Computed values

r2SCAN with HSE06 band edges predicts that Mg-site Li in MgZn2N2 (P-3m1) has a (0/-) acceptor level above the valence band of 0.01 eV and a (0/-) acceptor level below the conduction band of 1.44 eV.
HSE06 gives Ta on U's site in K2UO4 (I4/mmm) a (+/0) donor level above the valence band of 1.56 eV, a (+/0) donor level below the conduction band of 2.36 eV, a (0/-) acceptor level above the valence band of 1.57 eV and a (0/-) acceptor level below the conduction band of 2.34 eV.
HSE06 predicts that Si-site P in Be2GeSiAs4 (I-4) has a (+/0) donor level above the valence band of 1.22 eV and a (+/0) donor level below the conduction band of 0.03 eV.
r2SCAN with HSE06 band edges predicts that Ca-site La in Ba2CaWO6 (I4/m) (remark: further charges may be stable) has a (+/0) donor level above the valence band of 3.93 eV and a (+/0) donor level below the conduction band of 0.39 eV.
HSE06 gives Al on Ge's site next to N on O's site in rutile GeO2 (P42/mnm) (remark: Al_Ge–N_O(+4) may not be converged; Al_Ge–N_O(+3) has rearranged away from the named sites) a (4+/3+) transition level above the valence band of 0.73 eV and a (4+/3+) transition level below the conduction band of 3.01 eV.
DD-RSH-CAM predicts that Zr-site B in HfZrO4 (P21) has a (0/-) acceptor level above the valence band of 2.06 eV and a (0/-) acceptor level below the conduction band of 4.68 eV.
r2SCAN with HSE06 band edges gives In-site Sr in ZnInGaO4 (R3m) (remark: further charges may be stable) a (0/-) acceptor level above the valence band of 0.70 eV and a (0/-) acceptor level below the conduction band of 2.31 eV.
r2SCAN predicts that a defect pair of Sn on a lattice site and Sn on a lattice site in diamond (C) (remark: Sn_C–Sn_C(+2) may not be converged; Sn_C–Sn_C(+1) may not be converged) has a (2+/+) double donor level above the valence band of 0.67 eV.
r2SCAN with HSE06 band edges gives Te vacancy in ZnBe3Te4 (P-43m) (remark: further charges may be stable) a (2+/0) transition level above the valence band of 0.95 eV, a (2+/0) transition level below the conduction band of 1.76 eV, a (0/-) acceptor level above the valence band of 1.71 eV, a (0/-) acceptor level below the conduction band of 1.00 eV, a (-/2-) double acceptor level above the valence band of 2.24 eV and a (-/2-) double acceptor level below the conduction band of 0.47 eV.
r2SCAN with HSE06 band edges gives P-site S in Ca3Ge2P4 (P21/c) (crystallographic site 4e, x/a = 0.0, y/b = 0.56, z/c = 0.75) (remark: further charges may be stable) a (+/-) transition level above the valence band of 1.25 eV and a (+/-) transition level below the conduction band of 0.13 eV.
r2SCAN with HSE06 band edges gives Si vacancy in open-framework Si (Si24) (Cmcm) (site 8f at 0 0.03 0.09) (remark: In silicon so small a cell misses the pairing of the vacancy's bonds, so +1 comes out stable, which it isn't, and in r2SCAN the levels were 0.4 eV off) a (0/-) acceptor level above the valence band of 0.71 eV and a (0/-) acceptor level below the conduction band of 0.32 eV.
HSE06 gives a defect pair of In-site Si and a Ga vacancy in CuAu-type InGaAs2 (alloy in an ordered configuration) (remark: Si_In–v_Ga can rearrange into a lower defect) a (-/2-) double acceptor level above the valence band of 0.37 eV and a (-/2-) double acceptor level below the conduction band of 0.26 eV.
r2SCAN with HSE06 band edges predicts that a S antisite on the Zn site in 6H-ZnS (P63mc) (2a (0, 0, 0)) has a (-/2-) double acceptor level above the valence band of 2.17 eV and a (-/2-) double acceptor level below the conduction band of 1.23 eV.
r2SCAN with HSE06 band edges gives Tb-site Zr in tetragonal TbPO4 (remark: 4f levels left out) a (+/0) donor level above the valence band of 5.13 eV, a (+/0) donor level below the conduction band of 2.75 eV, a (0/-) acceptor level above the valence band of 7.11 eV and a (0/-) acceptor level below the conduction band of 0.77 eV.
DD-RSH-CAM gives O vacancy in K3OI (Pm-3m) (remark: further charges may be stable) a (2+/+) double donor level above the valence band of 1.70 eV, a (2+/+) double donor level below the conduction band of 2.54 eV, a (+/0) donor level above the valence band of 3.28 eV and a (+/0) donor level below the conduction band of 0.96 eV.
r2SCAN with HSE06 band edges gives C on P's site in RuSi4P4 (P1) (site 1a at 0.77 0.64 0.56) a (0/-) acceptor level above the valence band of 0.06 eV and a (0/-) acceptor level below the conduction band of 2.18 eV.